Computed values

Mg on Ga's site next to Mg on Ga's site in wurtzite GaN (P63mc) (charge -1, spin 1/2, about Cs symmetry, nucleus: Ga with 4 N at 1.92 to 1.97 Å, 4.53 Å from the atom with the most spin, mean of 2 alike) was studied in HSE06, where its ⁶⁹Ga nuclear quadrupole coupling eQV_zz/h equals -8.45 MHz, its η_Q equals 0.53, its ∫(ρ↑ − ρ↓) dV over the atom's Voronoi cell equals 0.001 electrons, its N_s↑ − N_s↓ in the atom's PAW sphere equals -0.001 electrons, its p-projected spin magnetization within the atom's PAW sphere equals 0.001 electrons and its d-projected spin magnetization within the atom's PAW sphere equals 0.001 electrons.
Within r²SCAN molecular dynamics, the recoil ejection of Br from the surface of surface of amorphous InGaZnO4, initially bare, with 3.4 HBr per nm² added (4.614 eV Br recoil perpendicular to and away from the surface, outermost site, 1 Br–In surface bond, cell area 1.16 nm², 0 K, one run) (remark: the fragment may still share charge with the slab where its flight was stopped; a learned potential made the glass) is found to have a potential energy change at 155.8 fs of 3.15 eV.
amorphous indium zinc oxide (In:Zn = 1:3 in atomic ratio) with interstitial fluorine (avg. over sites) was studied in DD-PBE0 + transition-state theory with r²SCAN prefactors (remark: a learned potential made the glass; not checked against measurements; a lower hop is often missed; one hop doesn't show how mobile it is), where its log10 Γ for the lowest-barrier hop of F to another site, Γ in s⁻¹, q = -1, 100 °C equals 1.8, its log10 Γ for the lowest-barrier hop of F to another site, Γ in s⁻¹, q = -1, 250 °C equals 5.0 and its log10 Γ for the lowest-barrier hop of F to another site, Γ in s⁻¹, q = -1, 400 °C equals 6.7.
Within r²SCAN ΔSCF on r²SCAN+rVV10 geometries, an N atom (in a molecule with no bond to the surface; bonded to N and C) of intact adsorbed benzotriazole on β-Si3N4(0001) with 6.0 NH2 and 6.0 NH per nm² (coverage 0.67 per nm²) (remark: its lab check passed, but had no case like this; less sure, as electrons probably drifted into a level that the hole pulls down) is found to have a N 1s binding energy (referenced to the vacuum level of the adsorbate-free surface, calibrated to one measured line) of 403.50 eV, a N 1s BE shift from the substrate signal of 3.08 eV and a final-state contribution to the N 1s core-level shift relative to the substrate peak of 0.71 eV.
Within HISS, Cl occupying the oxygen site in amorphous 3:1:1 In-Ga-Zn oxide (where the host O had one 2.07 Å bond to Zn and three bonds to In of 2.12, 2.16 and 2.22 Å) (remark: a learned potential made the glass; not checked against measurements; one site in one model) is found to have a Fermi level, counted upwards from the conduction band minimum, at which the ion takes two electrons and parts into a neutral O vacancy and a distant ion (charge +1) of 0.22 eV.
the reaction SiH3CH3* → SiH2CH3* + H* on Ru/Si-terminated CsCl-type RuSi(110) precovered with 7.2 Cl per nm² (slab area 0.97 × 10⁻¹⁴ cm² per cell) was studied in rev-vdW-DF2 (remark: not checked against measurements; the layer rearranges into a higher form than its reference, and a lower one may exist; the surface itself rearranges), where its reaction energy with each species adsorbed separately equals 0.10 eV.
The point defect Mn_{Mg} in rock salt magnesium monoxide (charge +2, spin 3/2, about Oh symmetry, nucleus: O with 6 Mg at 2.09 to 2.12 Å, 3.62 Å from the atom with the most spin, mean of 8 alike) was studied in r²SCAN on HSE06 geometries, where its ¹⁷O NQCC equals -0.03 MHz and its ∫(ρ↑ − ρ↓) dV over the atom's Voronoi cell equals 0.002 electrons.
yttrium-doped ZrO2, antipolar orthorhombic phase (Pbca), 12.5% of cation sites doped, 3.12% of oxygen sites vacant as compensation (epitaxially strained to the (001) plane of the polar phase at +2% biaxial strain, in its own lowest-energy orientation, single Zr28Y4O62 SQS) was studied in r²SCAN+rVV10 (remark: not checked against measurements), where its smallest of the three pseudocubic lattice parameters equals 5.011 Å, its intermediate pseudocubic lattice parameter equals 5.203 Å and its longest cell edge in the pseudocubic setting equals 5.388 Å.
Within LDA, perovskite SrTiO3 with 1 Bi for Sr and 1 Sc for Ti in 8 formula units (one quasi-random cell, stress-free, space group R3) (remark: not checked against measurements) is found to have a calculated band gap E_g of 2.3 eV.
A surface In atom (bonded to 5 O, and to O of the adsorbate; 0.9 Å below the adsorbate-free surface's top heavy atom) beside intact adsorbed EtOH on In2O3(111) (bixbyite, clean surface) (adsorption density 0.56 nm⁻²) was studied in r²SCAN ΔSCF on r²SCAN+rVV10 geometries (remark: its calibration, in a metal, may not carry over), where its In 3d5/2 binding energy (referenced to the vacuum level of the adsorbate-free surface, calibrated to one measured line) equals 449.29 eV.
Within r2SCAN, lattice diffusion of S in fcc Ir (remark: this method missed its lab check) is found to have a Q (formation + migration) of 2.72 eV.
An O atom (bonded to 2 Ga and 1 Zn; 3.42 Å from the defect) at an O vacancy (charge +2; the missing O was bonded to 2 Ga and 1 Zn; nearest metals Ga at 2.7 Å, Ga at 3.2 Å, Ga at 3.3 Å, Zn at 3.4 Å and Ga at 3.5 Å) in amorphous gallium zinc oxide with an atomic Ga:Zn ratio of 1:1 was studied in LAK on r²SCAN geometries (remark: such values missed their lab check; a learned potential made the glass; includes a lasting rearrangement of the glass), where its nuclear quadrupole coupling constant C_Q of ¹⁷O equals 3.76 MHz.
gaseous GaBr3 (name: gallium tribromide) was studied in binary-encounter-Bethe (BEB) theory on G0W0 levels//ωB97X-D3(BJ) (remark: this method missed its lab check), where its maximum total electron-impact ionization cross section equals 14.9 Å².
Within HSE06, Re on Y's site in YAG (Y3Al5O12) (Ia-3d) is found to have a Re–O nearest-neighbour bond length for charge 0 of 2.23 Å, a distance of the Re atom from the lattice site, charge 0 of 0.00 Å, a Re–O nearest-neighbour bond length for charge -1 of 2.03 Å, a distance of the Re atom from the lattice site, charge -1 of 0.84 Å, a Re–O nearest-neighbour bond length for charge -2 of 2.07 Å and a distance of the Re atom from the lattice site, charge -2 of 1.03 Å.
Within rev-vdW-DF2, the fragmentation of surface-bound Ni(cyclo[CCHCHCHCH]) into Ni and cyclo[CCHCHCHCH] adsorbates on aluminum-terminated Ni2Al3(10-11) (remark: this method missed its lab check; the saddle is mainly another motion than the bond's breaking) is found to have an activation energy from the adsorbed reactant of 1.46 eV.
an adsorbed Ag5 cluster on an α-cristobalite SiO2(101) slab with areal densities of 2.4 nm⁻² for OSi(CH3)3 and 2.4 nm⁻² for OH (unreacted with the surface) was studied in r²SCAN+rVV10 (remark: this method missed its lab check; may include a change of the surface itself; an atom lies within the surface; the program warned about an electronic state; the flat form isn't level), where its relative energy of the upright or heaped isomer with respect to the flat-lying isomer equals 0.18 eV.